DFT results

Q: What does ωB97M(2)//PBE0-D3(BJ) give for the gas-phase reaction Ga(NH2) → Ga + NH2 (remark: not checked against measurements)?
A: The bond dissociation enthalpy (BDE) at 298 K is 364.8 kJ mol⁻¹.

Task: estimate the DD-RSH-CAM result for Y_{W} in 2H-tungsten disulfide in P6₃/mmc, #194 (remark: the carriers may be the host's own; this method missed its lab check).
Answer: charge-state transition level (-2/-1) referenced to the VBM 0.98 eV and charge-state transition level (-2/-1) under the CBM 0.64 eV

Q: What does r2SCAN-D4//ωB97X-D3(BJ) give for formation of C3H5⁻ (allyl anion) and neutral Ru by DEA to gaseous Ru(allyl) (remark: not checked against measurements; an atom's spin-orbit lowering may be too small)?
A: The 0 K thermochemical limit for the reaction is 2.32 eV.

Q: What does PBEsol ΔSCF on r2SCAN+rVV10 geometries give for a surface Cu atom (bonded to 9 Cu, and to Br of the adsorbate; level with the adsorbate-free surface's top heavy atom; one of 4 alike) beside reacted BBr3 (split into BBr2 (on Cu) and Br (on Cu)) on bare (111)-oriented copper surface (areal coverage of 1.14 per square nanometer) (remark: its lab check passed, but had no case like this; other products may be lower)?
A: The binding energy of the Cu 2p3/2 photoemission line (zero at the Fermi level, calibrated using one measured line) is 932.61 eV and the Cu 2p3/2 CLS relative to the substrate component is -0.21 eV.

Task: estimate the ωB97M-V//ωB97X-D3(BJ) result for gaseous TiF4(SMe2) (name: (dimethyl sulfide)tetrafluorotitanium) (remark: not checked against measurements).
Answer: vertical ionization energy 10.06 eV, ionization energy (adiabatic, cation in loosely held pieces) 8.85 eV, EA_v 0.56 eV, adiabatic electron affinity Eea 1.51 eV and VDE of the anion 2.33 eV

Q: What does transition-state theory on HSE06-D3(BJ)//r2SCAN+rVV10 (no better than guessing on published processes) give for the initial uptake of tricarbonyl(trimethylenemethane)ruthenium after the inhibitor (dimethylamino)trimethylsilane (100 Pa; a layer with a one-molecule gap in each cell wherever it stays) on a-Si₃N₄ with 4.3×10¹⁴ cm⁻² NH₂ and 4.3×10¹⁴ cm⁻² NH versus a-SiO₂ with 4.1×10¹⁴ cm⁻² OH (P_prec = 10 Pa) (remark: r2SCAN+rVV10 missed its lab check on sticking probabilities; first steps on ideal surfaces, not a film's selectivity; one patch of a glass that a learned potential made; the limits are for a further step that takes 1 s or no time; the reference surface relaxed to a lower form; the slab has a lower form; this approach missed its lab check on selectivity; uptake on SiO2 is rough)?
A: The lower limit of the base-10 logarithm of the rate of uptake on Si₃N₄ relative to that on SiO₂ at 150 °C is 6.8, the lower limit of the base-10 logarithm of the rate of uptake on Si₃N₄ relative to that on SiO₂ at 250 °C is 3.8, the upper limit of lg(R_Si₃N₄/R_SiO₂) at T = 150 °C is 10.2 and the upper limit of lg(R_Si₃N₄/R_SiO₂) at T = 250 °C is 9.8.

Task: estimate the HSE06 on r2SCAN+rVV10 geometries result for non-polar orthorhombic Hf₀.₅Zr₀.₅O₂ (space group Pbcn) co-doped with 6.25 cat.% Ga and 6.25 cat.% Ta (zero pressure, one Hf₁₄Zr₁₄Ga₂Ta₂O₆₄ SQS) (remark: not checked against measurements).
Answer: calculated band gap (counting any defect levels) 5.76 eV

Task: estimate the r2SCAN+rVV10//rev-vdW-DF2 result for *CH₂C(O)CHCCHCH → *CH₂C(O)CHCCHC + *H over Rh(111) (remark: not checked against measurements; the slab's lower magnetic state isn't used).
Answer: ΔrE for separately adsorbed species -0.02 eV

Task: estimate the ωB97M-V/C-PCM//B3LYP-D4 with no outer waters and a literature proton hydration energy result for the aqueous half-reaction [MoOF3(H2O)2] + e⁻ ⇌ [MoF3(OH)2(H2O)]⁻ (remark: the same calculation in ωB97M-V/SMD missed its lab check).
Answer: standard reduction potential E° versus the standard hydrogen electrode -0.21 V

Q: What does LDA on r2SCAN+rVV10 geometries give for a free-standing (110) film of 8 cation layers cut from polar orthorhombic (Pca21) Hf0.5Zr0.5O2 (polar axis c, Hf and Zr in alternate planes, with 3 × (O replaced by 2 F) on each face per 37 Å² cell) (remark: not checked against measurements; it may have no barrier to the lower form; only metastable)?
A: The γ_surf (mean of both faces, relative to the crystal and free HF and H2O at 0 K) is -1.02 J/m^2, the energy above the monoclinic bulk (space group P21/c), with HF and H₂O referenced to the free molecules at 0 K is -250.3 meV per cation, the substitution energy per O replaced with 2 F, relative to the clean slab, with HF as reactant and H₂O as by-product (negative if exothermic) is -2.151 eV and the unsigned vacuum potential jump ΔV_vac between opposite faces is 0.00 eV.

Task: estimate the r2SCAN meta-GGA result for an O atom (bonded to 2 In and 2 Zn; 3.91 Å from the defect) at interstitial H (charge -1; as a hydroxyl; nearest metals Zn at 2.4 Å, Zn at 2.5 Å, Zn at 2.6 Å, Zn at 2.6 Å and Zn at 2.7 Å) in amorphous In-Zn oxide (In:Zn = 1:3) (remark: such values missed their lab check; a learned potential made the glass; it may ionize in a larger cell; metals trap two of the electrons, and in HSE06 such forms are almost never as stable as charge +1).
Answer: NQCC C_Q for ¹⁷O -1.87 MHz and electric-field-gradient (EFG) asymmetry η 0.83

Q: What does RPBE//rev-vdW-DF2 give for the reaction RhCl(PF3)2* → RhCl(PF3)* + PF3* on Al/Rh-terminated RhAl(110) (remark: it probably has a faster way to split; only an estimate, as no saddle converged)?
A: The activation barrier relative to the adsorbed reactant is 0.57 eV and the ETS − E(gas-phase reactant) is -0.99 eV.

Task: estimate the HSE06-D3//r2SCAN+rVV10 result for adsorbed AlCl₃ on a bare monoclinic HfO₂ (001) surface (intact molecule, surface coverage 0.95 nm^-2) (remark: not checked against measurements; counts from the monomer, though the vapour can be largely dimers; the surface is metastable, as it has a lower form; at best metastable, as a reacted form is lower in r2SCAN+rVV10).
Answer: adsorption energy, defined as E(adsorbate/surface) − E(surface) − E(free adsorbate) -3.84 eV

Q: What does rev-vdW-DF2 give for CH₃CO(a) → CH₃C(a) + O(a) on CoAl(110)-Al/Co (remark: this method missed its lab check)?
A: The activation barrier relative to the adsorbed reactant is 0.46 eV.

Q: What does r2SCAN+rVV10 give for the reaction OH(surface) + HCl(g) → Cl(surface) + H2O(g) on AlN(10-10), with one OH on each top Al and one H on each top N, after replacing 1.1 OH per nm² by Cl (surface unit cell of 0.93 nm²) (remark: not checked against measurements; the starting surface has a lower form)?
A: The integral reaction energy at this coverage, averaged from zero coverage is -0.19 eV.

Task: estimate the r2SCAN on HSE06 geometries result for Cr_{Ga} in wurtzite gallium nitride in P6₃mc, #186 (charge +1, spin 1, about C3v symmetry, nucleus: Cr with 4 N at 1.87 to 1.88 Å, part of the defect and with the most spin).
Answer: Voronoi spin population of the atom 1.940 electrons

Q: What does LAK on r2SCAN geometries give for a Ga atom (bonded to 4 O; 3.63 Å from the defect) at an O vacancy (charge +2; the missing O was bonded to 1 In and 2 Zn; nearest metals Zn at 2.6 Å, Zn at 2.7 Å, In at 3.1 Å, Zn at 3.5 Å and Ga at 3.6 Å) in amorphous InGaZnO4 (cooled at 270 K/ps) (remark: such values missed their lab check; a learned potential made the glass; includes a lasting rearrangement of the glass)?
A: The ⁷¹Ga quadrupole coupling C_Q (eQV_zz/h) is 19.0 MHz.

Task: estimate the HSE06 hybrid DFT result for Fe on Al's site in alpha-Al2O3 in R-3c (charge +2, spin 3/2, about C3 symmetry, nucleus: Al with 6 O at 1.82 to 2.03 Å, 2.84 Å from the atom with the most spin, mean of 3 alike) (remark: the isotropic part lacks core polarization).
Answer: aluminum-27 A-tensor principal value closest to zero 2.32 MHz, aluminum-27 A-tensor principal value ranked second by magnitude 2.33 MHz and aluminum-27 A-tensor principal value with the largest magnitude 5.66 MHz

Q: What does ωB97M-V//ωB97X-D3(BJ) give for the gas-phase protolysis Rh(C2H4)2Cp + HI → Rh(C2H4)2I + CpH (remark: this method missed its lab check on activation energies)?
A: The Δ‡H at 298 K (singlet PES, referenced to separated reactants) is 70.8 kJ mol⁻¹.

Task: estimate the r2SCAN+rVV10 result for (Gd,Ge):HfO₂, tetragonal P42/nmc, 12.5% Gd plus 6.25% Ge cation-site substitution with compensating vacancies on 3.12% of O sites (zero pressure, one Hf₂₆Gd₄Ge₂O₆₂ SQS) (remark: the tetragonal cell is distorted, and is tetragonal only on average).
Answer: ECN of O 3.1 and mean bond distance of O to its bonded neighbours 2.110 Å

Q: What does LAK on r2SCAN geometries give for an O atom (bonded to 2 In, 1 Ga and 1 Zn; 3.20 Å from the defect) at an O vacancy holding two H (charge +2; as one H on metal and a hydroxyl; the missing O was bonded to 1 In, 1 Ga and 2 Zn; nearest metals In at 1.8 Å, Zn at 2.0 Å, Zn at 2.2 Å, Ga at 2.4 Å and Zn at 3.6 Å) in a-InGaZnO (In:Ga:Zn = 2:1:1) (remark: such values missed their lab check; a learned potential made the glass; the sign means little, as η is near 1)?
A: The NQCC C_Q for ¹⁷O is -1.17 MHz.

Task: estimate the r2SCAN on r2SCAN+rVV10 geometries result for one Ne atom in vitreous Nb₂O₅ (closest guest–host pair Ne···O at 2.32 Å, in one cell's bottleneck, bounded by a ring of 5 Nb plus 5 O and centred 2.02 Å from the nearest atom of the glass without the guest) (remark: not checked against measurements; a learned potential made the glass; the top is approximate, as no saddle converged).
Answer: energy barrier for permeation from the gas phase to the highest saddle point on the most favourable path through the glass 1.16 eV and diffusion activation energy ED (maximum along the most favourable pathway through the glass, measured from the most stable site) 1.13 eV

Task: estimate the r2SCAN meta-GGA result for S substituting for W at the coincidence interface of tetragonal WSi₂(110) with Ti-terminated TiN(111) (one solute per 0.71 nm² of interface, lattice-matched at 4:9 surface cells with a 0.2° twist, mismatch strain of 1.2% and 0.4% taken up by TiN) (remark: not checked against measurements; an idealized interface, with no sites tried inside the TiN; the conductor would break within itself first).
Answer: substitutional-solute segregation energy to the WSi₂ fracture surface from bulk WSi₂ (negative for favorable segregation) -6.70 eV

Q: What does LC-ωPBE-D3(BJ)/SMD//B3LYP-D4 give for Si–H bond scission by NH₃(aq) in the Si(SiH₃)₃–H cluster model of Si (microsolvated by 3 extra waters, 1 mol/L etchant, direct reaction without forming an adduct, not the most favorable path found) (remark: this method missed its lab check)?
A: The ΔG‡(25 °C, largest rise from reactants or any earlier minimum) is 158.9 kJ mol⁻¹.